Simulation summary

Within PW6B95-D3(BJ)//ωB97X-D3(BJ), the gas-phase reaction MoCl5 + Si(OH)(CH3)(OSiH3)2 → Mo(OSi(CH3)(OSiH3)2)Cl4 + HCl (second reactant: a molecular model of a silanol beside a methyl; surface modeled: a low-k organosilicate) (remark: not checked against measurements) is found to have an activation enthalpy at 298 K (from separated reactants, doublet path) of -16.7 kJ/mol.

the gas-phase reaction Si(OtBu)4 → Si(OH)(OtBu)3 + Me2C=CH2 was studied in PBE0-D3(BJ) (remark: not checked against measurements), where its activation enthalpy at 298 K (one step) equals 224.9 kJ/mol and its activation entropy at 298 K and 1 bar (one step) equals 25 J/(mol K).

Within CCSD(T)//ωB97X-D3(BJ), the homogeneous gas-phase protolytic reaction between SiH2I2 and HCl producing SiHClI2 and H2 (remark: the same calculation in ωB97M-V missed its lab check on activation energies; its basis overbinds saddles with such heavy atoms, so the barrier is probably too low) is found to have an activation enthalpy at 298 K (from separated reactants, singlet path) of 164.6 kJ/mol.

the gas-phase silylation Mo(CH2CHCH2)Cp(CO)2 + SiH4 → Mo(SiH3)Cp(CO)2 + CH3CHCH2 was studied in PW6B95-D3(BJ)//ωB97X-D3(BJ) (remark: not checked against measurements; part of the path wasn't followed, so the barrier may be higher), where its activation enthalpy at 298 K (from separated reactants, singlet path) equals 115.2 kJ/mol.

the gas-phase reaction HfCl3(NEtMe) → HfHCl3 + MeN=CHMe was studied in CCSD(T)//PBE0-D3(BJ) (remark: not checked against measurements; the saddle lies below the separated products), where its activation enthalpy at 298 K (one step) equals 178.6 kJ/mol.

the gas-phase reaction Si(CH3)3(N(C(CH3)(NCH3))(CH3)) → HMe-amd + Si(CH2)(CH3)2 (HMe-amd: N,N'-dimethylacetamidine) was studied in r²SCAN-D4//PBE0-D3(BJ) (remark: the same calculation in ωB97M-V missed its lab check on main-group barriers; the saddle lies below the separated products), where its activation enthalpy at 298 K (one step) equals 257.8 kJ/mol.

Within PW6B95-D3(BJ)//ωB97X-D3(BJ), the homogeneous gas-phase protolytic reaction between SnCl4 and HCOOH producing Sn(HCOO)Cl3 and HCl (remark: the same calculation in ωB97M-V missed its lab check on activation energies) is found to have an activation enthalpy at 298 K (from separated reactants, singlet path) of 46.7 kJ/mol.

Within PBE0-D3(BJ)//ωB97X-D3(BJ), the silyl-transfer reaction TiCl4 + Si2Cl6 → Ti(SiCl3)Cl3 + SiCl4 in the gas phase (remark: not checked against measurements) is found to have an activation enthalpy at 298 K (from separated reactants, singlet path) of 207.8 kJ/mol.